Calculated properties

Crystal, System, Theory, Remark, Result
an antiparallel bilayer of Sb2Te3 in AbCaB CbAcB stacking, "sites lettered from the bottom, anions in capitals", optB86b-vdW, not checked against measurements, vacuum-aligned VBM (upper-side vacuum) -4.837 eV; conduction-band minimum (CBM) measured from the upper-surface vacuum level -4.384 eV
bilayer of H-MoSeTe (Se-Mo-Te from the bottom) in AbA BaB stacking, "sites lettered from the bottom, anions in capitals", DFT (LDA), not checked against measurements, vacuum-aligned VBM (upper-side vacuum) -4.469 eV; conduction-band minimum (CBM) measured from the upper-surface vacuum level -3.692 eV
parallel bilayer of GaSe-type AlS on GaS in AbbA CaaC stacking, "sites lettered from the bottom, anions in capitals, strained to a common lattice", HSE06 on r2SCAN+rVV10 geometries, not checked against measurements, valence band edge vs. the vacuum level above the top surface (at 0.20 of the way along Γ→K) -6.533 eV; VBM weight on layer 1 from the bottom 55 %; VBM weight on layer 2 from the bottom 45 %; vacuum-aligned CBM at M (top-side vacuum reference) -3.945 eV; CBM weight on layer 1 from the bottom 8 %; CBM weight on layer 2 from the bottom 92 %
0°-aligned MgBr₂-on-SnSe₂ heterobilayer in the AbC AbC registry, "sites lettered from the bottom, anions in capitals, strained to a common lattice", DFT (LDA), not checked against measurements, vacuum-aligned VBM (upper-side vacuum) -5.931 eV; conduction-band minimum (CBM) measured from the upper-surface vacuum level -5.225 eV
single SnS₂ sheet on a polar monolayer Al₂Se₃ substrate of the α-In₂Se₃ structure type, "1×1 on 1×1 cells, the polar layer strained to fit, the polar layer's dipole towards SnS2, which lies on its fourfold side", rev-vdW-DF2 with spin-orbit coupling, "not checked against measurements; rough, as the gap is nearly or fully closed", valence-band maximum (VBM) at Γ vs. vacuum above the slab -5.395 eV; VBM weight on layer 1 from the bottom 100 %; VBM weight on layer 2 from the bottom 0.00 %; vacuum-aligned CBM at M (top-side vacuum reference) -5.473 eV; CBM weight on layer 1 from the bottom 3 %; CBM weight on layer 2 from the bottom 97 %
bilayer of GaSe-type GaInSe2 (Se-Ga-In-Se from the bottom) on GaSe-type GaInSe2 (Se-In-Ga-Se from the bottom) in AbbA BccB stacking, "sites lettered from the bottom, anions in capitals", optB86b-vdW, not checked against measurements, vacuum-aligned VBM (upper-side vacuum) -5.864 eV; conduction-band minimum (CBM) measured from the upper-surface vacuum level -4.838 eV
bilayer of BiTeI (Te-Bi-I from the bottom) in AbC AcB stacking, "sites lettered from the bottom, anions in capitals", rev-vdW-DF2, not checked against measurements, vacuum-aligned VBM (upper-side vacuum) -6.069 eV; conduction-band minimum (CBM) measured from the upper-surface vacuum level -4.873 eV
bilayer of WSiGeN4 (N-Ge-N-W-N-Si-N from the bottom) on WSiGeN4 (N-Si-N-W-N-Ge-N from the bottom) in AbBcBbA CbBaBbC stacking, "sites lettered from the bottom, anions in capitals", rev-vdW-DF2, not checked against measurements, vacuum-aligned VBM (upper-side vacuum) -5.109 eV; conduction-band minimum (CBM) measured from the upper-surface vacuum level -3.544 eV
a bilayer of GaSe-type GaInS2 (S-Ga-In-S from the bottom) on SnS2 in AbC BaaB stacking, "sites lettered from the bottom, anions in capitals, strained to a common lattice", rev-vdW-DF2, not checked against measurements, vacuum-aligned VBM (upper-side vacuum) -6.687 eV; conduction-band minimum (CBM) measured from the upper-surface vacuum level -5.877 eV
AbC–AccA-stacked antiparallel van der Waals heterobilayer of GaSe-type AlS on HfS₂, "sites lettered from the bottom, anions in capitals, strained to a common lattice", DFT (LDA), not checked against measurements, vacuum-aligned VBM (upper-side vacuum) -6.261 eV; conduction-band minimum (CBM) measured from the upper-surface vacuum level -5.423 eV
bilayer of GaSe-type GaInSe2 (Se-Ga-In-Se from the bottom) on SnSe2 in AbC AbbA stacking, "sites lettered from the bottom, anions in capitals, strained to a common lattice", rev-vdW-DF2, not checked against measurements, vacuum-aligned VBM (upper-side vacuum) -6.059 eV; conduction-band minimum (CBM) measured from the upper-surface vacuum level -5.602 eV
a bilayer of GaSe-type GaInSe2 (Se-Ga-In-Se from the bottom) on ZrSe2 in AbC AbbA stacking, "sites lettered from the bottom, anions in capitals, strained to a common lattice", r2SCAN+rVV10, not checked against measurements, valence band edge vs. the vacuum level above the top surface (at 0.14 of the way along Γ→K) -6.212 eV; VBM weight on layer 1 from the bottom 21 %; VBM weight on layer 2 from the bottom 79 %; vacuum-aligned CBM at M (top-side vacuum reference) -5.394 eV; CBM weight on layer 1 from the bottom 99 %; CBM weight on layer 2 from the bottom 1 %
parallel AbC BcA-stacked bilayer CaCl₂ (CdI₂-type), "sites lettered from the bottom, anions in capitals", DFT (LDA), not checked against measurements, vacuum-aligned VBM (upper-side vacuum) -8.131 eV; conduction-band minimum (CBM) measured from the upper-surface vacuum level -2.960 eV
"AlGaSSe₂ monolayer (α-In₂Se₃ type, Se-Al-S-Ga-Se bottom to top)", "relaxed from a polar start, fourfold metal below and sixfold above", DFT-r2SCAN, not checked against measurements; the polar form is unstable; another form is lower than the polar one, vacuum-aligned VBM (upper-side vacuum) -6.603 eV; conduction-band minimum (CBM) measured from the upper-surface vacuum level -4.849 eV
bilayer of HfSSe (S-Hf-Se from the bottom) on HfSSe (Se-Hf-S from the bottom) in AcB CaB stacking, "sites lettered from the bottom, anions in capitals", DFT (LDA), not checked against measurements, vacuum-aligned VBM (upper-side vacuum) -5.815 eV; conduction-band minimum (CBM) measured from the upper-surface vacuum level -5.390 eV
single SnSe₂ sheet on a polar monolayer Al₂Se₃ substrate of the α-In₂Se₃ structure type, "1×1 on 1×1 cells, the polar layer strained to fit, the polar layer's dipole away from SnSe2, which lies on its sixfold side", r2SCAN+rVV10, not checked against measurements, VB maximum at 0.25 of the Γ-to-M segment (upper vacuum level set to zero) -6.347 eV; VBM weight on layer 1 from the bottom 0.00 %; VBM weight on layer 2 from the bottom 100 %; vacuum-aligned CBM at M (top-side vacuum reference) -5.229 eV; CBM weight on layer 1 from the bottom 6 %; CBM weight on layer 2 from the bottom 94 %